Computed values

calcium nickel nitride (CaNiN) in P4/mmm, tetragonal by DFT (r2SCAN) => D_calc 4.22 g/cm³, cohesion energy 4.57 eV atom⁻¹
Y2NiSiO6 in C2/c, monoclinic by r2SCAN+U => D_calc 4.59 g/cm³
Sc2Mn3Fe in P6_3/mmc, hexagonal, (0001) surface by DFT (PBEsol) => surface energy γ 2.41 J m⁻²
Ta6AuC5 in P6_3/mmc, hexagonal by DFT (r2SCAN) => volume 12.3 Å3/atom